Computed values

Crystal	Space group	System	Method	Result	measured
BiGaO3	Pcca	-	r2SCAN+rVV10	calculated density 7.91 g/cm^3; energy relative to competing phases 16 meV atom⁻¹; cohesive energy per atom 4.53 eV per atom	-
monoclinic BaO3Sn2	C2/c	-	DFT (r2SCAN)	calculated density 5.59 g/cm^3; energy relative to competing phases 83 meV atom⁻¹; cohesive energy per atom 4.82 eV per atom	-
CdCl2	R-3m	-	r2SCAN+rVV10	calculated density 4.11 g/cm^3; energy relative to competing phases -123 meV atom⁻¹; cohesive energy per atom 2.75 eV per atom	density 4.047 g/cm³ (C19), cohesive energy 2.57 eV per atom (heats of formation)
KDyTiO4	Pbcm	-	DFT (r2SCAN)	calculated density 5.55 g/cm^3; energy relative to competing phases -5 meV atom⁻¹	-
Sr2ErTaO6	P21/c	-	DFT (r2SCAN)	calculated density 7.40 g/cm^3; energy relative to competing phases -52 meV atom⁻¹	-
rhombohedral AlPSeZn	R3m	-	r2SCAN+rVV10	calculated density 3.94 g/cm^3; energy relative to competing phases 8 meV atom⁻¹; cohesive energy per atom 3.69 eV per atom	-
orthorhombic Ge6Y5	Cmmm	-	DFT (r2SCAN)	calculated density 5.95 g/cm^3; energy relative to competing phases 45 meV atom⁻¹; cohesive energy per atom 4.85 eV per atom; density of states at the Fermi energy 0.38 per eV per atom	-
orthorhombic O8Sn3Ti	Immm	-	rev-vdW-DF2	calculated density 6.18 g/cm^3; energy relative to competing phases 27 meV atom⁻¹	-
monoclinic S4Sb2Sr	P2_1/c	-	r2SCAN+rVV10	calculated density 4.33 g/cm^3; energy relative to competing phases -2 meV atom⁻¹; cohesive energy per atom 3.80 eV per atom	-
In16As16O	Pm	no spin	DFT (r2SCAN)	calculated density 5.48 g/cm^3; cohesive energy per atom 3.04 eV per atom	-
Sr3Ir	Pnma	-	optB86b-vdW	calculated density 5.54 g/cm^3; energy relative to competing phases 4 meV atom⁻¹; density of states at the Fermi energy 0.59 per eV per atom	-
orthorhombic K3PS4	Pnma	-	DFT (r2SCAN)	calculated density 2.11 g/cm^3; energy relative to competing phases -68 meV atom⁻¹; cohesive energy per atom 3.41 eV per atom	-
Mn2FeGa3	Cmce	-	DFT (r2SCAN)	calculated density 7.58 g/cm^3; energy relative to competing phases 6 meV atom⁻¹; cohesive energy per atom 3.47 eV per atom; density of states at the Fermi energy 0.28 per eV per atom	-
tetragonal KN3	-	-	DFT (r2SCAN)	calculated density 2.06 g/cm^3; energy relative to competing phases -30 meV atom⁻¹; cohesive energy per atom 4.00 eV per atom	density 2.038 g/cm³
tetragonal BiOBr	P4/nmm	-	r2SCAN+rVV10	calculated density 8.08 g/cm^3; energy relative to competing phases -90 meV atom⁻¹; cohesive energy per atom 3.59 eV per atom	density 8.1 g/cm³
tetragonal LaOSn	P4/nmm	-	rev-vdW-DF2	calculated density 6.54 g/cm^3; energy relative to competing phases -32 meV atom⁻¹; density of states at the Fermi energy 0.23 per eV per atom	-
Sc2SiSe4	Fd-3m	-	r2SCAN+rVV10	calculated density 4.21 g/cm^3; energy relative to competing phases 215 meV atom⁻¹; cohesive energy per atom 4.73 eV per atom	-
tetragonal AlY2Zn7	P-4m2	-	DFT (r2SCAN)	calculated density 6.18 g/cm^3; energy relative to competing phases 4 meV atom⁻¹; cohesive energy per atom 2.60 eV per atom; density of states at the Fermi energy 0.42 per eV per atom	-
orthorhombic BaSe4Tm2	Pnma	-	r2SCAN+rVV10	calculated density 6.77 g/cm^3; energy relative to competing phases -70 meV atom⁻¹	-
cubic IMoS	F-43m	-	r2SCAN+rVV10	calculated density 6.05 g/cm^3; energy relative to competing phases -23 meV atom⁻¹; cohesive energy per atom 4.25 eV per atom	-
Ba2MgN2	I4/mmm	-	DFT (r2SCAN)	calculated density 4.57 g/cm^3; energy relative to competing phases 216 meV atom⁻¹; cohesive energy per atom 3.58 eV per atom	-
Ra4CoO6	R-3c	-	r2SCAN+rVV10	calculated density 8.94 g/cm^3; cohesive energy per atom 4.87 eV per atom	-
monoclinic AsO2Tl	Cc	-	vdW-DF-cx	calculated density 7.01 g/cm^3; energy relative to competing phases -22 meV atom⁻¹	-
orthorhombic Am2MnN3	Immm	-	DFT (r2SCAN)	calculated density 12.12 g/cm^3; energy relative to competing phases -49 meV atom⁻¹; cohesive energy per atom 4.81 eV per atom; density of states at the Fermi energy 0.76 per eV per atom	-